DFT results

| formula | symmetry | system | method | remark | result |
|---|---|---|---|---|---|
| In5GaP3As3 | Pmm2 | Te substituting for P (site 3 of 3), 1 in 6 | HSE06 hybrid DFT | doubtful | energy of substitution 0.92 eV |
| Al₂Ga₃BAs₆ | P3m1, trigonal | neutral F interstitial, 48-atom cell, μi = μi(pure element) | SevenNet-0+D3(BJ) (machine-learned potential) | - | defect formation enthalpy ΔHf -3.00 eV |
| cadmium magnesium zinc oxide Cd₂Mg₃ZnO₆ | Cm, monoclinic | - | r2SCAN meta-GGA | doubtful: it includes the strain energy of another functional's geometry | enthalpy of formation -2.12 eV/atom |
| Mo₃Ti₅C₂N₂ | C2, monoclinic | neutral Mo-site vacancy (next to 1 C and 2 N), 36-atom host supercell | HSEsol | - | DOS within ~0.4 eV of EF 0.416 states/eV per atom |